Calculated properties

| Compound | Symmetry | System | Functional | Remark | Formation energy from the elements [eV/atom] | experiment |
|---|---|---|---|---|---|---|
| scandium aluminum oxide (ScAl$_{3}$O$_{6}$) | No. 8 | - | SevenNet-l3i5 (machine-learned potential) | - | -3.11 | - |
| ScB$_{3}$N$_{4}$ | No. 187 | - | DFT-LDA | doubtful: it includes the strain energy of another functional's geometry | -0.11 | - |
| SnSi$_{2}$C$_{3}$ | No. 156 | - | PET-OMAD-S (machine-learned potential) | doubtful: it includes the strain energy of another functional's geometry | 0.53 | - |
| Sr2RuSnO6 | #12 | - | GGA-PBE | doubtful: it includes the strain energy of another functional's geometry | -1.88 | - |
| 14H-carborundum | No. 156 | - | vdW-DF-cx | doubtful: it includes the strain energy of another functional's geometry | -0.29 | SiC (phase not stated): formation enthalpy -65.3 kJ/mol (298 K, marked uncertain) |
| magnesium cadmium tin oxide (MgCd$_{2}$SnO$_{4}$) | No. 38 | - | MACE-MPA-0+D3(BJ) (machine-learned potential) | doubtful: it relaxed to a cell whose proportions differ from the given one's by over 8% | -1.53 | - |
| Br2Cl3F3 | Cm | - | DFT-LDA | doubtful: it relaxed to a cell whose proportions differ from the given one's by over 8% | -0.67 | - |
| cadmium mercury telluride (CdHg$_{2}$Te$_{3}$) | No. 5 | - | rev-vdW-DF2 | - | -0.26 | - |
| rubidium lithium niobium oxide (RbLiNb$_{2}$O$_{6}$) | No. 146 | - | MACE-MPA-0 (machine-learned potential) | - | -2.59 | - |
| potassium lanthanum hafnium oxide (KLaHf$_{2}$O$_{6}$) | No. 25 | - | GGA-PBE | - | -3.23 | - |
| barium calcium titanium oxide (BaCaTi$_{2}$O$_{6}$) | No. 38 | - | MACE-MPA-0 (machine-learned potential) | - | -3.24 | - |
| scandium gallium nitride (Sc$_{3}$Ga$_{2}$N$_{5}$) | No. 139 | - | GGA-PBE | doubtful: it includes the strain energy of another functional's geometry | -1.13 | - |
| scandium indium nitride (Sc$_{6}$InN$_{7}$) | No. 166 | - | PET-OMat-S (machine-learned potential) | - | -1.64 | - |
| LiMoP$_{2}$O$_{8}$ | No. 14 | - | r2SCAN meta-GGA | doubtful: it includes the strain energy of another functional's geometry | -2.19 | - |
| Pb2SnZr3O9 | P4/mmm | - | MACE-MPA-0 (machine-learned potential) | - | -2.50 | - |
| cobalt ruthenium silicide (Co$_{2}$RuSi$_{6}$) | No. 164 | - | DFT-LDA | - | -0.52 | - |
| Ti$_{3}$Si$_{3}$N$_{8}$ | No. 166 | - | GGA-PBE | - | -1.00 | - |
| Li3SnC2 | Imm2 | - | GGA-PBEsol | doubtful: it includes the strain energy of another functional's geometry | 0.52 | - |
| Ni4GeSi | P-6 | - | MACE-MPA-0 (machine-learned potential) | - | -0.43 | - |
| ZrSiC$_{2}$ | No. 156 | ordered, space group P3m1, 38% unlike pairs | PET-OMAD-S (machine-learned potential) | - | -0.01 | - |
| Sn5Ge3O8 | Imm2 | - | r2SCAN meta-GGA | doubtful: it includes the strain energy of another functional's geometry | -1.25 | - |
| Ge3Si3N8 | R3 | - | DFT-LDA | doubtful: it includes the strain energy of another functional's geometry | -0.85 | - |
| Ge$_{2}$SnS$_{2}$Te | No. 44 | - | PET-OMat-S (machine-learned potential) | - | -0.20 | - |
| PbSi$_{2}$CGe$_{2}$ | No. 156 | - | GGA-PBE | doubtful: it includes the strain energy of another functional's geometry | 0.27 | - |
| WMo2ReS8 | Pmm2 | - | PBE+D3(BJ) | - | -0.84 | - |
| HgSO4 | Pmn21 | - | GGA-PBE | - | -0.99 | formation enthalpy -704.17 kJ/mol (298 K) |
| CsAu$_{3}$PCl | No. 156 | - | PET-MAD-S 1.6+D3(BJ) (machine-learned potential) | doubtful: it relaxed to a cell whose proportions differ from the given one's by over 8% | -0.42 | - |
| LiNa2CuTe2 | P-6m2 | - | PET-OMat-S (machine-learned potential) | - | -0.72 | - |
| Mg$_{3}$CdGe$_{4}$O$_{8}$ | No. 6 | - | optB88-vdW | doubtful: it includes the strain energy of another functional's geometry | -1.87 | - |
| tin zinc oxide (Sn$_{2}$ZnO$_{3}$) | No. 12 | - | rev-vdW-DF2 | doubtful: it includes the strain energy of another functional's geometry | -1.41 | - |
| yttrium scandium indium nitride (Y$_{6}$ScInN$_{8}$) | No. 12 | - | PET-OMat-S (machine-learned potential) | - | -1.54 | - |
| vanadium tungsten oxide (V$_{3}$WO$_{8}$) | No. 65 | - | GGA-PBEsol | - | -2.37 | - |